Formula; Space group; Theory; Elastic constant C44 [GPa]; Poisson's ratio (Hill average); Longitudinal speed of sound in a polycrystal [km/s]; Transverse speed of sound in a polycrystal [km/s]; Elastic Debye temperature [K]
Ag3NbZn2; P4/mmm; PET-OMat-S (machine-learned potential); 54.70; 0.362; 4.020; 1.870; 245.4